According to binary-encounter-Bethe (BEB) theory on Hartree-Fock orbitals with an ωB97M-V threshold, gaseous CoF4 (name: cobalt tetrafluoride) (remark: not checked against measurements; Hartree-Fock's electronic state may differ from DFT's) has a σ_ion (total, electron impact, 15 eV) of 0.0127 Å², a σ_ion (total, electron impact, 20 eV) of 0.340 Å², a σ_ion (total, electron impact, 30 eV) of 2.14 Å², a σ_ion (total, electron impact, 50 eV) of 4.36 Å², a σ_ion (total, electron impact, 70 eV) of 5.45 Å² and a σ_ion (total, electron impact, 100 eV) of 6.08 Å².
At the r²SCAN level, interstitial H in monoclinic HfO2 (P21/c) (net spin 0 μB at charge +1 and 1 μB at charge 0, in a metastable form at charge 0) (remark: one charge is never the lowest (negative U); one charge would lose its carrier to a band) shows a mass-weighted displacement ΔQ between charge states +1 and 0 of 1.93 amu^½ Å and a maximum atomic displacement between charge states +1 and 0 of 0.17 Å.
According to B3LYP-D4/C-PCM, the first transition state in the aqueous cleavage of the Si-Ge bond of Si(GeH3)(OH)2-GeH3 (a cluster model of SiGe) by water (helped by F⁻) (3 further explicit waters, etchant at 1 mol/L, direct path with no adduct; at this point: Si-O forms, Si-Ge breaks and H transfer) has a distance between the central Si and the leaving Ge of 2.976 Å, an imag. freq. (abs. value) of 98 cm-1, a length of the forming Si–O bond of 1.755 Å and an angle of the bond being formed to the leaving-group bond of 178 deg.
According to r2SCAN+rVV10, Zr adatom on free-standing graphene with a F-passivated six-atom pore (one ring missing), one F on each of the 6 rim atoms (as adsorbed) has a net atomic charge of Zr from Bader analysis of 1.35 e, a nearest-neighbour Zr–C distance of 2.09 Å and a nearest-neighbour Zr–F distance of 2.29 Å.
At the ωB97M-V without VV10//ωB97X-D3(BJ) level, gaseous Ta(tBu)F4 (name: (tert-butyl)tetrafluorotantalum) (remark: not checked against measurements) shows a rotationally averaged electronic polarisability in the static limit of 13.6 Å3.
According to transition-state theory on optB88-vdW//r2SCAN+rVV10, the reaction MoCl5 → MoCl4* + Cl* at a full inhibitor layer of trimethylamine (bound by NMe3 → C3H8N* + ½ H2; 3.4 per nm²) on bare W(110) (1.48 nm² cell, gas at 10 Pa) (remark: not checked against measurements; with estimated vibrations) has an Arrhenius activation energy E_a with the adsorbed state as initial state, T = 400 °C of 0.31 eV, a lg(k/s⁻¹) for the reaction starting from the adsorbed state, 400 °C of 10.9, a log k_b (base 10, backward reaction, s⁻¹) at 400 °C of 12.6 and a log10 of the site-normalised forward rate (s⁻¹) at 400 °C, reverse step neglected of 4.1.
According to r2SCAN+rVV10, the etch step (*Si)3SiCl + HCl(g) → (*Si)2SiCl2 + *SiH (HCl breaking the Si-Si back bond) on Si(111) with one Cl on each top Si atom (1.15 nm² slab cell) (remark: other bonds change too) has a ΔZPE of activation from the adsorbed state of -0.04 eV, a ΔZPE‡ (separated reactants → TS) of -0.02 eV and a ZPE correction to the reaction energy (separated reactants → product) of 0.07 eV.
According to ωB97M-V//ωB97X-D3(BJ), gaseous InCl2(AsH3) (name: (arsine)dichloroindium) has an In 5s contribution to the orbital from which the electron is removed in vertical ionisation of 40 %, a Cl 3p contribution to the orbital from which the electron is removed in vertical ionisation of 26 %, an In 5p contribution to the orbital from which the electron is removed in vertical ionisation of 20 %, a fraction of the vertically ionized orbital outside the occupied free-atom shells of 6 % and a root-mean-square radius of the orbital emptied on vertical ionisation of 2.1 Å.
At the CCSD(T) with measured sublimation enthalpies and rev-vdW-DF2's formation energy of the solid level, the net deposition reaction Ni(CH2CHCH2)2 (g) + 2 SiH4 (g) -> NiSi2 (s) + 2 CH3CHCH2 (g) + 3 H2 (g) shows a ΔH_rxn(298 K) of -3.02 eV.
At the PBEsol ΔSCF on HSE06 geometries level, a Ge atom (bonded to 1 O at 1.83 Å and 3 Ge at 2.46 to 2.64 Å; 2.6 Å from the defect's centre; 0.5 Å into the Ge from the interface) at a Ge dangling bond (backed by two O and one Ge) (charge -1; 1.5 Å into the amorphous GeO2 from the interface) in a stack of GeO2 on Ge(001) (model 2) (remark: atoms' shifts narrowly missed their lab check; one small model of the interface) shows a germanium 2p core-electron binding energy relative to its average inside the Ge with the defect absent of -0.36 eV, a Ge 2p ΔBE (initial-state part, ref. mean BE inside the Ge without the defect) of -0.69 eV and a screening contribution to the Ge 2p binding-energy shift with respect to the average inside the germanium without the defect of 0.33 eV.
At the DD-PBE0 level, H interstitial in amorphous InGaZnO4 (cooling rate 270 K/ps) (168-atom supercell, sample 4, E_F at the CBM, referenced to ½H2) (remark: a learned potential made the glass; not checked against measurements; includes a lasting rearrangement of the glass) shows a formation energy of the charge -1 defect at its most stable site as an OH group with two electrons trapped alongside of -1.05 eV.
At the PBEsol level, hexagonal VSi2 (remark: not checked against measurements) shows a S_F, summed over both spins of 18.9 Å⁻², a mean Fermi velocity v_F of 2.66 ×10⁵ m/s and a Fermi-level DOS per atom of 0.750 states/(eV atom).
At the transition-state theory with Eckart tunneling on PW6B95-D3(BJ)//ωB97X-D3(BJ) level, the silylation channel of the gas-phase RhCl(PF3)2 + Si2H6 reaction leading to Rh(SiH3)(PF3)2 + SiH3Cl (remark: not checked against measurements; in ωB97M-V at 300 °C it's limited by collisions, so only an upper bound; a far lower saddle may exist; overstated, as the saddle lies below the reactants) shows a log₁₀ of the rate coefficient in cm³ molecule⁻¹ s⁻¹ at 100 °C in the high-pressure limit of -9.5, a log₁₀ of the rate coefficient in cm³ molecule⁻¹ s⁻¹ at 200 °C in the high-pressure limit of -9.5, a log₁₀ of the rate coefficient in cm³ molecule⁻¹ s⁻¹ at 300 °C in the high-pressure limit of -9.4 and a log₁₀ of the rate coefficient in cm³ molecule⁻¹ s⁻¹ at 400 °C in the high-pressure limit of -9.5.
According to r2SCAN+rVV10, layered hexagonal (held flat) Zn0.67Mg0.33O with Y on 8.33% of the cation sites and compensating vacancies on 4.17% of the cation sites (stress-free, one quasi-random Zn26Mg16Y4O48 cell) has an effective CN of Zn of 4.6, a mean interatomic distance from Zn to its bonded neighbors of 2.042 Å, an effective CN of Mg of 4.7, a mean interatomic distance from Mg to its bonded neighbors of 2.030 Å, an effective CN of Y of 4.4 and a mean interatomic distance from Y to its bonded neighbors of 2.171 Å.
According to r2SCAN+rVV10, perovskite-phase CaTiO3 with Sn occupying 5 of the Ti sites in 8 formula units (single stress-free SQS cell, P1) (remark: not checked against measurements) has a maximum deviation of oxygen from its ideal crystallographic position of 0.65 Å.
At the RPBE ΔSCF on r2SCAN+rVV10 geometries level, a surface Ru atom (bonded to 6 Al and 4 Ru, and to C of the adsorbate; 0.1 Å above the adsorbate-free surface's top heavy atom; one of 2 alike) beside reacted Cr(CO)6 (split into C5CrO5 (on Al and Ru) and CO (on Al and Ru)) on clean RuAl(110) (adsorbate coverage of 1.00 per nm²) (remark: its lab check passed, but had no case like this; its calibration, in a metal, may not carry over; other products may be lower) shows a Ru 3d5/2 core-electron binding energy (CEBE) from E_F on a scale anchored to one measured line of 278.74 eV.
At the r2SCAN with HSE06 band edges level, a molybdenum interstitial defect (Mo(i)) in 4H-SiC (remark: a lower state may be missing) shows a lowest stable charge state of 0.00 e.
At the r2SCAN + SOC + Boltzmann transport with a constant mean free path level, YWC2 (Pnma, No. 62) (r²SCAN meta-GGA geometry, axes labelled c, a, b from longest to shortest) (remark: the same calculation in r2SCAN missed its lab check; the mean Hall coefficient's sign depends on the scattering that is assumed; so anisotropic that a polycrystal's value can lie far from the mean) shows an apparent carrier conc. n_Hall at 295 K (from magnitude of avg. R_H) of 2.82 ×10²² cm⁻³ and a 295 K Hall mobility per nm of MFP of 0.969 cm2/V·s.
At the PW6B95-D3(BJ)//ωB97X-D3(BJ) level, the gas-phase protolysis Pt(MeCp)(CH3)3 + HCl → Pt(CH3)3Cl + MeCpH (MeCpH: 1-methylcyclopentadiene) (remark: the same calculation in ωB97M-V missed its lab check on transition metals' reaction enthalpies) shows a Δ_rH(298 K) of 46.3 kJ mol⁻¹.
At the DD-RSH-CAM level, a lithium interstitial defect (Li(i)) in WO3 (P21/c, No. 14) shows a nearest-neighbour Li–O distance, charge state +1 of 2.21 Å and a nearest-neighbour Li–O distance, charge state 0 of 1.98 Å.
According to HSE06 (relaxed in HSE06), amorphous indium zinc oxide (In:Zn = 1:1 in atomic ratio) with interstitial fluorine (site where it relaxes to a fluoride ion in the -1 charge state, d(F–Zn) = 2.00, 2.11, 2.27 Å, E_F = E_C, μ_F = ½E(F2)) (remark: a learned potential made the glass; not checked against measurements; one site in one model) has an E_form, charge state -1 of -2.50 eV.
At the r2SCAN+rVV10 level, a free-standing (101) film of 8 cation layers cut from polar orthorhombic (Pca21) Hf0.5Zr0.5O2 (polar axis c, Hf and Zr in alternate planes, 1×2 cell, with 1 × (F⁻ added on the positive face and O replaced by F on the negative face) per 74 Å² cell) (remark: not checked against measurements) shows an interplanar spacing of cation planes 1 and 2, indexed from the surface the polarization points toward of 1.401 Å, an interplanar spacing of cation planes 2 and 3, indexed from the surface the polarization points toward of 1.991 Å, an interplanar spacing of cation planes 3 and 4, indexed from the surface the polarization points toward of 1.772 Å, an interplanar spacing of cation planes 4 and 5, indexed from the surface the polarization points toward of 1.847 Å, an interplanar spacing of cation planes 5 and 6, indexed from the surface the polarization points toward of 1.801 Å and an interplanar spacing of cation planes 6 and 7, indexed from the surface the polarization points toward of 1.928 Å.
At the r²SCAN level, an arsenic interstitial defect (As(i)) in alpha-CaF2 (remark: this charge state isn't settled) shows a net atomic charge of As from Bader analysis, defect charge state +4 of 2.53 e, a net atomic charge of As from Bader analysis, defect charge state +3 of 2.09 e, a net atomic charge of As from Bader analysis, defect charge state +2 of 1.42 e, a net atomic charge of As from Bader analysis, defect charge state +1 of 0.74 e, a net atomic charge of As from Bader analysis, defect charge state 0 of 0.09 e and a net atomic charge of As from Bader analysis, defect charge state -1 of -0.58 e.
According to TASK, silicon in place of carbon close to where SiO2 meets the polar surfaces of the 4H polytype of SiC (in 4H-SiC, 6.4 Å from Si-face SiO2/4H-SiC(0001) interface 1, site coordinated by 4 Si) (remark: one site in one model; the same calculation in HSE06 missed its lab check) has a Hubbard U of the defect level, U_eff, with q = +1 as the middle charge state of 0.50 eV.